Computed values

| compound | symmetry | system | functional | remark | result |
|---|---|---|---|---|---|
| cubic PtAl | #221 | using the NiAl cell parameters | DFT (PBE) | - | density of states within about 0.2 eV of the Fermi level 0.305 states/eV per atom |
| alpha-Sn | Fd-3m | at 1.5 GPa | RPBE | - | density of states within about 0.2 eV of the Fermi level 0.066 states/eV per atom |
| cubic NiCuAl | #216 | - | DFT (PBEsol) | - | density of states within about 0.2 eV of the Fermi level 0.534 states/eV per atom; mean Fermi velocity 7.157 10⁵ m/s |
| rhombohedral Co₃PdSi₄ | #146 | (101̄0) in-plane biaxial strain of -2% | DFT (PBE) | - | density of states within about 0.2 eV of the Fermi level 0.411 states/eV per atom |
| CoSb2 | Pnnm | - | DFT (PBE) | - | density of states within about 0.2 eV of the Fermi level 0.338 states/eV per atom |
| VO₂ | - | 2D form, using the NbO₂ cell parameters | DFT (PBEsol) | - | density of states within about 0.2 eV of the Fermi level 0.483 states/eV per atom; spin polarisation near the Fermi level -52.96 %; largest spin moment on one atom 0.585 μB |
| NbW | R-3m | - | TPSS | - | density of states within about 0.2 eV of the Fermi level 1.151 states/eV per atom |
| trigonal WVS₂Se₂ | #156 | +3% biaxial strain in (0001), no Poisson relaxation | DFT (LDA) | - | density of states within about 0.2 eV of the Fermi level 0.419 states/eV per atom; spin polarisation near the Fermi level -35.71 %; largest spin moment on one atom 0.560 μB |
| orthorhombic ordered Al₀.₅Ga₀.₅ | #62 | - | r²SCAN+rVV10 | doubtful | density of states within about 0.2 eV of the Fermi level 0.307 states/eV per atom |
| ZrTaNb2N4 | P-6m2 | +3% uniaxial strain along [0001], other dimensions held | DFT (r2SCAN) | - | density of states within about 0.2 eV of the Fermi level 0.225 states/eV per atom; energy relative to the unstrained cell 18.52 meV/atom; uniaxial stress, positive in tension 17.94 GPa |
| tetragonal IrCuAl₂ | #99 | - | revTPSS | - | density of states within about 0.2 eV of the Fermi level 0.405 states/eV per atom; mean Fermi velocity 4.259 10⁵ m/s |
| rhombohedral ZrNbSiN | #160 | - | DFT (r2SCAN) | - | density of states within about 0.2 eV of the Fermi level 0.241 states/eV per atom; mean Fermi velocity 3.729 10⁵ m/s |